First-principles data

Calculations on dissolved Hf in WC [P-6m2] (rich limits set by the pure elements or spontaneous vacancies, ignoring other compounds) with optB86b-vdW on r2SCAN geometries (remark: the same calculation in r2SCAN missed its lab check; may not be converged with the cell's size; this route is in doubt) yield an equilibrium activation energy for diffusion by the W vacancy mechanism, relative to its most stable site (W-rich limit) of 9.90 eV and a C-rich equilibrium activation enthalpy of diffusion via V_W, with its most stable site as the zero of energy of 9.41 eV.